Calculations on SrPtO3 [No. 62] with r2SCAN yield a density of 7.87 g/cc, an energy above the lowest-energy combination of other phases of 12 meV/atom and a cohesive energy of 4.91 eV atom⁻¹. Calculations on MoO3 [No. 176] with r2SCAN yield a density of 3.88 g/cc, an energy above the lowest-energy combination of other phases of 45 meV/atom and a cohesive energy of 5.56 eV atom⁻¹. As measured, MoO3 (orthorhombic, Pnma) has a density of 4.69 g/cm³. As measured, MoO3 (rhombic, Pnma) has a cohesive energy of 5.5367 eV per atom (0 K). Calculations on Na3SbO [Cmc21] with r2SCAN+rVV10 yield a density of 2.92 g/cc and a cohesive energy of 2.85 eV atom⁻¹. With r2SCAN, we obtain for ThTi2O6 [C2/c] a density of 6.43 g/cc and a cohesive energy of 7.21 eV atom⁻¹. In experiments on it, the density is 6.462 g/cm³ (α, synthetic, flux method, X-ray diffraction).